DFT results

1. Cs₂KRbTe₆ (cesium potassium rubidium telluride) (Cm): optPBE-vdW formation enthalpy -0.80 eV atom⁻¹
2. Ga2Al2NP3 (R3m): r²SCAN formation enthalpy -0.59 eV atom⁻¹
3. Ta2IrRu5Si4 (I4/mmm): r²SCAN formation enthalpy -0.58 eV atom⁻¹
4. RbVBr3 (P63/mmc): OFR2 (remark: doubtful: it includes the strain energy of another functional's geometry) formation enthalpy -1.52 eV atom⁻¹
5. BeZn₄S₅ (beryllium zinc sulfide) (I4̄m2): r²SCAN (remark: doubtful: it includes the strain energy of another functional's geometry) formation enthalpy -1.01 eV atom⁻¹
6. Ca-Pt-Al compound CaPtAl (Pbcm): r2SCAN+SOC (remark: doubtful: it includes the strain energy of another functional's geometry) formation enthalpy -1.00 eV atom⁻¹
7. HfTa₂Ge₂ (hafnium tantalum germanide) (P4/mbm): MS2 (remark: doubtful: it includes the strain energy of another functional's geometry) formation enthalpy -0.50 eV atom⁻¹
8. ordered BaSn₂.₇₅Ge₀.₂₅ (Imm2): r2SCAN+SOC (remark: doubtful: it includes the strain energy of another functional's geometry) formation enthalpy -0.46 eV atom⁻¹
9. AgSO₄ (I4̄): MS-PBEl (remark: doubtful: it includes the strain energy of another functional's geometry) formation enthalpy -0.81 eV atom⁻¹
10. TaNi2Al5 (I4/mmm): HSE (remark: doubtful: it includes the strain energy of another functional's geometry) formation enthalpy -0.54 eV atom⁻¹
11. Ti2CO (I41/amd): HSE (remark: doubtful: it includes the strain energy of another functional's geometry) formation enthalpy -1.87 eV atom⁻¹
12. RbKCs₂TeSe₅ (Cm): HSE formation enthalpy -0.92 eV atom⁻¹
13. Sc6Sn2Si (P-62m): PET-OMAD-S (machine-learned potential) formation enthalpy -0.65 eV atom⁻¹
14. Cs4CuAg3O4 (Fmm2): MACE-MPA-0 (machine-learned potential) formation enthalpy -0.92 eV atom⁻¹
15. Pb₆SnS₇ (lead tin sulfide) (R3̄): r²SCAN formation enthalpy -0.65 eV atom⁻¹
16. TaNbAgS₄ (tantalum niobium silver sulfide) (P3m1): r2SCAN+D3(BJ)-ATM formation enthalpy -1.11 eV atom⁻¹